Computed values

[WC] tetragonal Pd2 Ta1 in I4/mmm (remark: without LO-TO splitting): highest optical phonon frequency at Γ = 216 cm⁻¹
[MACE-MPA-0+D3(BJ) (machine-learned potential)] tetragonal ordered In0.4Al0.6Sb in I-4m2, at 1 GPa (remark: without LO-TO splitting): highest optical phonon frequency at Γ = 307 cm⁻¹
[DFT (PBEsol)] trigonal Hf1 N4 Nb1 Ru2 in P3m1 (remark: without LO-TO splitting): highest optical phonon frequency at Γ = 640 cm⁻¹
[SevenNet-0 (machine-learned potential)] Os3As2 in P-3m1 (remark: without LO-TO splitting): highest optical phonon frequency at Γ = 204 cm⁻¹
[r2SCAN meta-GGA] LaPtSi in I41md, -0.5% biaxial strain in the (001) plane (remark: without LO-TO splitting): highest optical phonon frequency at Γ = 325 cm⁻¹
[SevenNet-l3i5 (machine-learned potential)] rhombohedral Ag1 S1 Sc1 Se1 in R3m (remark: without LO-TO splitting): highest optical phonon frequency at Γ = 321 cm⁻¹
[DFT (PBEsol)] tetragonal Al1 Pd1 Rh2 in P4/mmm, on the lattice of Rh2CuAl (remark: without LO-TO splitting): highest optical phonon frequency at Γ = 327 cm⁻¹
[PET-OMAD-S (machine-learned potential)] tetragonal Hf1 N6 Nb1 Ti4 in P4/mmm (remark: without LO-TO splitting): highest optical phonon frequency at Γ = 622 cm⁻¹
[r2SCAN meta-GGA] trigonal Mg1 O6 Zn5 in P31m (remark: without LO-TO splitting): highest optical phonon frequency at Γ = 546 cm⁻¹
[r2SCAN meta-GGA] orthorhombic Pb2 Y1 in Cmcm (remark: without LO-TO splitting): highest optical phonon frequency at Γ = 150 cm⁻¹
[r2SCAN meta-GGA] tetragonal rutile tin dioxide, +0.75% biaxial strain in the (100) plane (remark: without LO-TO splitting): highest optical phonon frequency at Γ = 759 cm⁻¹ [experimental value: unstrained SnO2 (rutile, P42/mnm): highest zone-centre phonon 777 cm⁻¹ (single crystal, B2g mode)]
[HSE06 hybrid DFT] tetragonal Al2 Hf1 N4 Zn1 in I-42m (remark: without LO-TO splitting): highest optical phonon frequency at Γ = 759 cm⁻¹
[DFT (PBEsol)] tetragonal Rh1 Ti2 in I4/mmm, -1% biaxial strain in the (100) plane (remark: without LO-TO splitting): highest optical phonon frequency at Γ = 351 cm⁻¹
[DFT-LDA] tetragonal Pd2 Pt1 Zr1 in P4/mmm (remark: without LO-TO splitting): highest optical phonon frequency at Γ = 203 cm⁻¹
[CHGNet 0.3.0 (machine-learned potential)] A15 V3Pt in Pm-3n, -1.5% uniaxial strain along [110] (remark: without LO-TO splitting): highest optical phonon frequency at Γ = 187 cm⁻¹
[DFT (PBEsol)] GaAl2PSb2 in P3m1, +3.6% biaxial strain in the (0001) plane (remark: without LO-TO splitting): highest optical phonon frequency at Γ = 408 cm⁻¹